Calculated properties

formula & symmetry & functional & remark & result \\
\hline
Zr6C3N2 & C2/m & SevenNet-l3i5 (machine-learned potential) & - & Hill shear modulus 106.0 GPa; E_Hill 267.4 GPa; ν (Hill average) 0.261; longitudinal sound velocity vl (polycrystalline) 7.068 km/s; polycrystalline shear wave velocity 4.018 km/s; Debye temperature from elastic constants 551.0 K \\
strontium palladium phosphide (Sr3PdP4) & Immm & SevenNet-0 (machine-learned potential) & - & Hill shear modulus 22.26 GPa; E_Hill 59.06 GPa; ν (Hill average) 0.327; longitudinal sound velocity vl (polycrystalline) 4.583 km/s; polycrystalline shear wave velocity 2.325 km/s; Debye temperature from elastic constants 265.8 K \\
ordered Ta0.5Nb2.5Co2Cu & I4/mmm & MACE-MPA-0 (machine-learned potential) & - & Hill shear modulus 45.53 GPa; E_Hill 124.9 GPa; Γ-point frequency of the computational cell's topmost phonon branch 193.4 cm^-1; excess enthalpy over a mechanical mixture of P4/mmm Ta3Co2Cu and P4/mmm Nb3Co2Cu -11.42 meV per atom; ν (Hill average) 0.372; longitudinal sound velocity vl (polycrystalline) 4.823 km/s \\
Sr2Cu2In2Se5S & Cm & PET-OMat-S (machine-learned potential) & - & Hill shear modulus 14.52 GPa; E_Hill 38.10 GPa; Γ-point frequency of the computational cell's topmost phonon branch 229.5 cm^-1; excess enthalpy over a mechanical mixture of Cmcm SrCuInS3 and Cmcm SrCuInSe3 3.777 meV per atom; ν (Hill average) 0.312; longitudinal sound velocity vl (polycrystalline) 3.091 km/s \\
ordered Mg0.2Hg0.8Se & I-4m2 & PET-MAD-S 1.6+D3(BJ) (machine-learned potential) & - & Hill shear modulus 12.69 GPa; E_Hill 35.00 GPa; single-crystal elastic constant C11 70.42 GPa; single-crystal elastic constant C12 31.44 GPa; single-crystal elastic constant C13 44.25 GPa; single-crystal elastic constant C33 55.66 GPa \\
Nb-Mn-Fe-Al compound Nb4MnFe5Al2 & Amm2 & PET-OMat-S (machine-learned potential) & - & Hill shear modulus 87.06 GPa; E_Hill 225.0 GPa; Γ-point frequency of the computational cell's topmost phonon branch 422.7 cm^-1; excess enthalpy over a mechanical mixture of P63/mmc Nb2Mn3Al and P63/mmc Nb2Fe3Al -0.285 meV per atom; ν (Hill average) 0.292; longitudinal sound velocity vl (polycrystalline) 6.233 km/s \\
Sc8MnFeAl6 & I4/mmm & PET-OMat-S (machine-learned potential) & - & Hill shear modulus 44.73 GPa; E_Hill 113.6 GPa; Γ-point frequency of the computational cell's topmost phonon branch 325.0 cm^-1; excess enthalpy over a mechanical mixture of P4/mmm Sc4FeAl3 and P4/mmm Sc4MnAl3 3.000 meV per atom; ν (Hill average) 0.270; longitudinal sound velocity vl (polycrystalline) 6.310 km/s \\
lanthanum copper selenide (La6CuSe5) & C2/m & PET-OMat-S (machine-learned potential) & - & Hill shear modulus 25.72 GPa; E_Hill 67.59 GPa; ν (Hill average) 0.314; longitudinal sound velocity vl (polycrystalline) 3.884 km/s; polycrystalline shear wave velocity 2.022 km/s; Debye temperature from elastic constants 220.7 K \\
SrCaGeO4 & Cmcm & rigid-ion Morse (force field) & - & Hill shear modulus 69.22 GPa; E_Hill 179.0 GPa; Γ-point frequency of the computational cell's topmost phonon branch 923.3 cm^-1; excess enthalpy over a mechanical mixture of I4/mmm Ca2GeO4 and I4/mmm Sr2GeO4 16.88 meV per atom; ν (Hill average) 0.293; longitudinal sound velocity vl (polycrystalline) 6.852 km/s \\
rhodium zinc silicide (Rh5Zn4Si) & P4/mmm & SevenNet-0 (machine-learned potential) & - & Hill shear modulus 55.61 GPa; E_Hill 152.2 GPa; single-crystal elastic constant C11 279.2 GPa; single-crystal elastic constant C12 173.8 GPa; single-crystal elastic constant C13 165.6 GPa; single-crystal elastic constant C33 206.7 GPa \\
tantalum vanadium oxide (Ta2VO6) & P-31m & PET-OMat-S (machine-learned potential) & - & Hill shear modulus 67.86 GPa; E_Hill 171.5 GPa; single-crystal elastic constant C11 286.1 GPa; single-crystal elastic constant C12 126.2 GPa; single-crystal elastic constant C13 61.46 GPa; single-crystal elastic constant C33 130.5 GPa \\
ordered Cs0.25Rb0.75BrF & Amm2 & HSE06 & - & Hill shear modulus 6.68 GPa; E_Hill 17.84 GPa; excess enthalpy over a mechanical mixture of I4/mmm RbBrF and I4/mmm CsBrF 4.930 meV per atom; ν (Hill average) 0.335; longitudinal sound velocity vl (polycrystalline) 2.671 km/s; polycrystalline shear wave velocity 1.331 km/s \\
Ge4Si9C & Cm & PET-OMat-S (machine-learned potential) & - & Hill shear modulus 57.45 GPa; E_Hill 140.3 GPa; ν (Hill average) 0.221; Vickers hardness HV from an empirical formula 8.675 GPa; longitudinal sound velocity vl (polycrystalline) 6.872 km/s; polycrystalline shear wave velocity 4.114 km/s \\
Pt-Pd-Zn compound Pt4Pd4Zn & I4/mmm & PET-OMat-S (machine-learned potential) & - & Hill shear modulus 49.40 GPa; E_Hill 136.4 GPa; single-crystal elastic constant C11 302.2 GPa; single-crystal elastic constant C12 116.4 GPa; single-crystal elastic constant C13 164.2 GPa; single-crystal elastic constant C33 225.2 GPa \\
magnesium gallium bismuth nitride (Mg2GaBiN4) & Pmc21 & PET-OMAD-S+D3(BJ) (machine-learned potential) & - & Hill shear modulus 59.75 GPa; E_Hill 155.1 GPa; Γ-point frequency of the computational cell's topmost phonon branch 681.2 cm^-1; ν (Hill average) 0.298; longitudinal sound velocity vl (polycrystalline) 5.877 km/s; polycrystalline shear wave velocity 3.155 km/s \\
lanthanum rhodium nickel silicide (LaRhNiSi2) & P4/nmm & MACE-MPA-0 (machine-learned potential) & - & Hill shear modulus 56.70 GPa; E_Hill 144.7 GPa; single-crystal elastic constant C11 189.8 GPa; single-crystal elastic constant C12 62.03 GPa; single-crystal elastic constant C13 77.36 GPa; single-crystal elastic constant C33 156.7 GPa \\
Ta-W-Cu compound Ta2WCu & P4/mmm & EAM (force field) & doubtful: it relaxed to a cell whose proportions differ from the given one's by over 8% & Hill shear modulus 71.93 GPa; E_Hill 188.3 GPa; single-crystal elastic constant C11 230.7 GPa; single-crystal elastic constant C12 135.9 GPa; single-crystal elastic constant C13 133.2 GPa; single-crystal elastic constant C33 216.3 GPa \\
La4CoBi2 & I4/mmm & SevenNet-l3i5 (machine-learned potential) & - & Hill shear modulus 9.34 GPa; E_Hill 26.40 GPa; single-crystal elastic constant C11 66.78 GPa; single-crystal elastic constant C12 37.76 GPa; single-crystal elastic constant C13 40.72 GPa; single-crystal elastic constant C33 88.26 GPa \\
Ba-Pt-In compound BaPt2In & P63/mmc & MACE-MPA-0 (machine-learned potential) & - & Hill shear modulus 26.44 GPa; E_Hill 69.36 GPa; single-crystal elastic constant C11 129.5 GPa; single-crystal elastic constant C12 61.74 GPa; single-crystal elastic constant C13 27.79 GPa; single-crystal elastic constant C33 83.93 GPa \\
beryllium zinc telluride (BeZnTe2) & Cm & r2SCAN & - & Hill shear modulus 32.25 GPa; E_Hill 80.87 GPa; ν (Hill average) 0.254; longitudinal sound velocity vl (polycrystalline) 4.262 km/s; polycrystalline shear wave velocity 2.448 km/s; Debye temperature from elastic constants 275.3 K \\
CsRb2I3Br6 & C2/m & PET-OMat-S (machine-learned potential) & - & Hill shear modulus 2.73 GPa; E_Hill 7.34 GPa; Γ-point frequency of the computational cell's topmost phonon branch 169.6 cm^-1; excess enthalpy over a mechanical mixture of R-3m CsIBr2 and R-3m RbIBr2 0.446 meV per atom; ν (Hill average) 0.346; longitudinal sound velocity vl (polycrystalline) 1.742 km/s \\
ordered Hf0.5Ti1.5Mn & P4/mmm & PET-OMat-S (machine-learned potential) & - & Hill shear modulus 36.57 GPa; E_Hill 99.91 GPa; single-crystal elastic constant C11 231.1 GPa; single-crystal elastic constant C12 83.36 GPa; single-crystal elastic constant C13 83.40 GPa; single-crystal elastic constant C33 169.0 GPa \\
sodium calcium tantalum nitride (Na3CaTa4N8) & R-3m & PET-MAD-S 1.6 (machine-learned potential) & - & Hill shear modulus 116.6 GPa; E_Hill 283.2 GPa; single-crystal elastic constant C11 426.5 GPa; single-crystal elastic constant C12 101.4 GPa; single-crystal elastic constant C13 58.42 GPa; single-crystal elastic constant C33 255.3 GPa \\
ordered Ta0.5Nb0.5CrMo4 & C2/m & PET-OMat-S (machine-learned potential) & - & Hill shear modulus 95.96 GPa; E_Hill 253.0 GPa; Γ-point frequency of the computational cell's topmost phonon branch 276.4 cm^-1; excess enthalpy over a mechanical mixture of Cmmm NbCrMo4 and Cmmm TaCrMo4 0.041 meV per atom; ν (Hill average) 0.318; longitudinal sound velocity vl (polycrystalline) 5.935 km/s \\
half-Heusler TiPtGe & - & SevenNet-0 (machine-learned potential) & - & Hill shear modulus 21.70 GPa; E_Hill 61.91 GPa; single-crystal elastic constant C11 161.2 GPa; single-crystal elastic constant C12 130.6 GPa; single-crystal elastic constant C44 27.42 GPa; ν (Hill average) 0.427 \\
Hg3SSe2 & Cmc21 & r2SCAN & - & Hill shear modulus 13.57 GPa; E_Hill 37.44 GPa; ν (Hill average) 0.380; longitudinal sound velocity vl (polycrystalline) 3.017 km/s; polycrystalline shear wave velocity 1.328 km/s; Debye temperature from elastic constants 146.2 K \\
calcium magnesium hafnium nitride (Ca2MgHf9N3) & P-3m1 & SevenNet-0 (machine-learned potential) & - & Hill shear modulus 68.33 GPa; E_Hill 178.8 GPa; Γ-point frequency of the computational cell's topmost phonon branch 563.9 cm^-1; excess enthalpy over a mechanical mixture of Pm-3m MgHf3N and Pm-3m CaHf3N 8.463 meV per atom; ν (Hill average) 0.308; longitudinal sound velocity vl (polycrystalline) 4.934 km/s \\
SnSi4C & Imm2 & PET-MAD-S 1.6 (machine-learned potential) & - & Hill shear modulus 58.12 GPa; E_Hill 146.1 GPa; ν (Hill average) 0.257; Vickers hardness HV from an empirical formula 8.776 GPa; longitudinal sound velocity vl (polycrystalline) 6.969 km/s; polycrystalline shear wave velocity 3.984 km/s \\
palladium nickel germanide (Pd2NiGe4) & R-3m & PET-OMat-S (machine-learned potential) & - & Hill shear modulus 26.86 GPa; E_Hill 74.21 GPa; single-crystal elastic constant C11 123.8 GPa; single-crystal elastic constant C12 96.12 GPa; single-crystal elastic constant C13 79.57 GPa; single-crystal elastic constant C33 190.9 GPa \\
W3Se5S & Cm & MACE-MPA-0+D3(BJ) (machine-learned potential) & - & Hill shear modulus 43.61 GPa; E_Hill 107.5 GPa; Γ-point frequency of the computational cell's topmost phonon branch 359.0 cm^-1; excess enthalpy over a mechanical mixture of R3m WS2 and R3m WSe2 7.882 meV per atom; ν (Hill average) 0.233 \\
Ca-Ni-Cu compound Ca3NiCu & P21/m & PET-OMat-S (machine-learned potential) & - & Hill shear modulus 15.44 GPa; E_Hill 40.20 GPa; Γ-point frequency of the computational cell's topmost phonon branch 214.2 cm^-1; ν (Hill average) 0.302; longitudinal sound velocity vl (polycrystalline) 4.139 km/s; polycrystalline shear wave velocity 2.205 km/s \\
calcium tantalum niobium oxide (CaTa2NbO8) & Cm & MACE-MPA-0 (machine-learned potential) & - & Hill shear modulus 30.52 GPa; E_Hill 84.87 GPa; Γ-point frequency of the computational cell's topmost phonon branch 853.6 cm^-1; excess enthalpy over a mechanical mixture of Cm CaNb3O8 and Cm CaTa3O8 -14.57 meV per atom; ν (Hill average) 0.391; longitudinal sound velocity vl (polycrystalline) 5.414 km/s \\